amorphous SiO2 with 4.1 OH per nm², isopropoxodimethylaluminium adsorbed on a full inhibitor layer of (dimethylamino)trimethylsilane (bound by SiMe3(NMe2) + H* → SiC3H9* + C2H7N; 2.8 per nm²), 1.45 nm² cell by transition-state theory on optB88-vdW//r2SCAN+rVV10 (remark: not checked against measurements; one patch of a glass that a learned potential made; the slab has a lower form; with estimated vibrations) => Arrhenius activation energy for molecular desorption (250 °C) 0.70 eV, log10(k_des/s⁻¹) for molecular desorption at 150 °C 9.2, log10(k_des/s⁻¹) for molecular desorption at 250 °C 10.8, log10(k_des/s⁻¹) for molecular desorption at 350 °C 11.9
hexagonal Sn₃Zr₅Si (space group P6₃/mcm), DFT-r2SCAN optimised crystal structure by r2SCAN + spin-orbit coupling => ρλ along the a axis at constant λ 34.5 ×10⁻¹⁶ Ω m², product of bulk resistivity and electron mean free path for current along c, with constant mean free path 14.6 ×10⁻¹⁶ Ω m², ρ·λ (constant-MFP model, with ρ taken as 3/Tr σ) 23.7 ×10⁻¹⁶ Ω m²
Al(C₂H₅)₃* + RhCl(CO)₂* → Al(C₂H₅)₃Cl* + Rh(CO)₂* step on the (110) surface of RhAl with mixed Al/Rh termination by rev-vdW-DF2 (remark: this method puts whole depositions too far uphill) => reaction energy with each species adsorbed separately -0.12 eV
the reaction NH3* → NH2* + H* on Ru(0001) precovered with 5.9 NH per nm², 1.02 nm² cell by harmonic transition-state theory on rev-vdW-DF2 (remark: this method missed its lab check on clean surfaces' barriers) => log10 of the forward rate constant in s⁻¹ at 200 °C 3.0, log10 of the forward rate constant in s⁻¹ at 300 °C 4.8, log10 of the forward rate constant in s⁻¹ at 400 °C 6.1
gas-phase dissociative electron attachment e⁻ + TiCpF3 → TiCpF2 + F⁻ by B2GP-PLYP-D3(BJ)//ωB97X-D3(BJ) (remark: not checked against measurements) => thermochemical threshold at 0 K 2.02 eV
CoSi₂(111) (bare, Si-Co-Si termination), surface Co atom (bonded to 7 Si, and to Sn of the adsorbate; 0.4 Å below the adsorbate-free surface's top heavy atom) beside reacted Sn(NMe2)4 (split into C6H18N3Sn (on Co and Si) and C2H6N (on Si)), surface coverage 0.91 nm⁻² by r2SCAN+rVV10 (remark: other products may be lower) => minimum Co–Si bond length 2.30 angstrom, length of the longest cobalt–silicon bond 2.43 angstrom, bond length between surface Co and adsorbate Sn 2.61 angstrom
ZrSi2 (space group Cmcm), Ni on Si's site, the 4c Si site whose nearest neighbor is Si at 2.39 Å by LAK + defect scattering theory (remark: not checked against measurements; may not be converged with the cell's size) => direction-averaged residual resistivity per atomic percent in the dilute limit 33.2 μΩ cm per at.%
amorphous Al2O3 with 7.2 OH per nm², reaction [C6H6N]* + Mo(C6H6)2 → [C6H6N]Mo(C6H6)* + C6H6 at a full inhibitor layer of aniline (bound by aniline + OH* → C6H6N* + H2O; 4.5 per nm²), less one molecule per cell,, 1.11 nm² cell by r2SCAN+rVV10 (remark: not checked against measurements; a structure isn't fully relaxed; one patch of a glass that a learned potential made; the slab has a lower form) => reaction energy from the separated reactants to the separated products 1.10 eV